Calculated properties

r²SCAN predicts that orthorhombic Co$_6$Zn$_3$Si$_2$Ge in Cmmm has an average bond length from Ge to its 8 closest atoms of 2.369 Å.